Simulation summary

With LDA, we obtain for diopside (calcium magnesium disilicate) (-2% biaxial strain in the (001) plane) a maximum distance from Ca to its first-shell neighbors of 2.575 Å and an out-of-plane strain normal to (001) of 0.997 %.
Calculations on orthorhombic Ca₂SrTi₃O₉ [Amm2, #38] (-4.5% uniaxial strain along [100]) with PBEsol yield a maximum distance from Ca to its first-shell neighbors of 2.960 Å and an avg. transverse strain εT of 2.030 %.
Calculations on clinopyroxene CaCoSi₂O₆ (+1% uniaxial strain along [010]) with PBEsol yield a maximum distance from Ca to its first-shell neighbors of 2.667 Å and an avg. transverse strain εT of -0.265 %.
With PBEsol, we obtain for K3Ca2SbO6 [Fddd] (-3.6% uniaxial strain along [010]) a maximum distance from Ca to its first-shell neighbors of 2.470 Å and an avg. transverse strain εT of 0.982 %.